Computed values

low-density non-crystalline InGaZnO₄ (mass density 4.75 g/cm³), In atom (neighbours O at 2.08, 2.08, 2.13, 2.15 and 2.52 Å; nearest metal Ga at 3.14 Å; 2.33 Å from the defect) at an O vacancy (charge +1; the missing O was bonded to 2 In and 1 Ga; nearest metals Ga at 1.7 Å, In at 2.3 Å, In at 2.3 Å, Ga at 3.3 Å and Zn at 3.3 Å)
functional: LAK on r²SCAN geometries
remark: a learned potential made the glass; this form is never the stable one in HSE06
l = 0 component of the spin population in the atom's PAW augmentation sphere: 0.010 electrons
p component of the local spin magnetization in the PAW sphere: 0.002 electrons
d-orbital spin population in the atom's PAW sphere: 0.001 electrons